{"compound": "BaAgNiAl₅", "space_group": "C2/m", "system": "+1.5% [010] uniaxial strain, lateral dimensions fixed", "method": "DFT (r2SCAN)", "DOS within ~0.4 eV of EF [states/eV per atom]": 0.300, "energy difference ΔE with respect to the unstrained lattice [meV/atom]": 1.602, "uniaxial stress (tension positive) [GPa]": 1.780}